Calculated properties

compound; space group; method; remark; B0 [GPa]
ZrNbN2; Pmma; SevenNet-0 (machine-learned potential); -; 296
Fe6SnSi; P4/mmm; PET-OMat-S (machine-learned potential); -; 148
Fe3Al2Sn; P-3m1; PET-OMat-S (machine-learned potential); -; 155
Cs2CdZnF6; Fm-3m; CAM-B3LYP; -; 70
Na2H2SSe; Pm; SevenNet-l3i5 (machine-learned potential); doubtful: it relaxed to a cell whose proportions differ from the given one's by over 8%; 15
Ba2MgB2O6; R-3m; PBEsol; -; 100
BaMgCuAs2; I-4m2; HSE06; doubtful: it relaxed to a cell whose proportions differ from the given one's by over 8%; 52
Si2TeS3; C2; r²SCAN; -; 26
InSnO2; R-3m; PBEsol; -; 117
Ba2AsTaO6; Fm-3m; PBEsol; -; 152
ScZrIr2; P4/mmm; HSE06; -; 182
Ta2W4Mo; R-3m; PET-MAD-S 1.6 (machine-learned potential); -; 202
Mg3Pt2ZnGa3; P-62m; PBEsol; -; 94
Sc6CoIr3Sn2; I4mm; PBEsol; -; 108
HfZr2B6; P6/mmm; PBEsol; -; 254
Mg5S3Se2; I-4m2; PET-OMat-S (machine-learned potential); -; 50